First-principles data

With PET-MAD-S 1.6+D3(BJ) (machine-learned potential), we obtain for CsMgBr3 [P63/mmc] a max. Γ phonon freq. (computed cell) of 337.4 cm^-1.

Calculations on the (0001) surface of 4H-Ag [P63/mmc] (16.3 Å film) with DFT-PBEsol yield an E_surf of 1.0 J m⁻². Measurements on Ag (Fm-3m) find a mean surface energy of 1.14 J/m² (crystal-vapor).

With DFT-PBE, we obtain for the (100) surface of chalcostibite CuSbS2 [Pnma] (9.2 Å film) an EA of 4.2 eV. Measurements on CuSbS2 (Pnma) find an electron affinity of 3.43 eV (XPS).

Calculations on ZrZn3 [P6_3/mmc] with DFT-PBEsol (remark: doubtful: the cell and its end members may not have kept one structure) yield a ΔE_mix vs. P63/mmc Zr and P63/mmc Zn of -306.3 meV atom⁻¹.

Calculations on BaPb [Cmcm] with DFT-PBE yield a formation energy of -0.6 eV/atom. When it is measured, the formation enthalpy is -36 kcal/mol, or -0.781 eV/atom (298 K).

With DFT-PBE, we obtain for a neutral vacancy on the carbon sublattice (V_C) (next to 3 Si and 1 Ti) in TiSiC2 [P6_3mc] (32-atom cell, chemical potentials of the pure elements) a ΔEf of 2.2 eV.

Calculations on a neutral vacancy on the oxygen sublattice (V_O) in La2O3 [P6/mmm] (supercell size: 30 atoms) with DFT-PBE yield a mean radial displacement of the defect's first coordination shell (positive outward) of 0.098 Å and a largest displacement of a host atom of 0.099 Å.

With DFT-PBE, we obtain for B substituting for C (site 5 of 7) in 21R-SiC [R3m] (4.76% B) a unit-cell edge length a of 3.101 Å, a lattice constant c of 53.44 Å, a ⟨dNN⟩ (dopant site, 4-fold coordination) of 1.951 Å and a volume change per atom of 1.073 %.